First-principles data

OH-terminated α-cristobalite SiO2(101), 4.9 single SiOH/nm², reaction O-GaEt2* + OH → O-GaEt(OH)* + Et (ligand's substitution by a radical; following O-H* + GaEt3 → O-GaEt2* + C2H6; the grafted Ga is bonded to one O and one OH of the surface), cell cross-section 1.63 nm² parallel to the surface
functional: r²SCAN+rVV10
formed Ga-O bond length in the final state (FS): 1.83 Å